Simulation summary

HISS run on a Ge dangling bond (backed by three Ge) with added F near the interface of GeO2 on Ge(001), 1.4 Å into the Ge from interface 2 (remark: one site in one model; shallow levels aren't counted; a lower structure may be missing) finished: stable charge q for E_V ≤ E_F ≤ E_C of Ge = 0.00 e